DFT results

formula; space group; method; result
In4BAs2Sb3; R3m; LDA; atomic volume 28 Å3/atom
CuMoP2S6; C2; rev-vdW-DF2; mean bond length between the Mo site and its 6 nearest neighbours 2.510 Å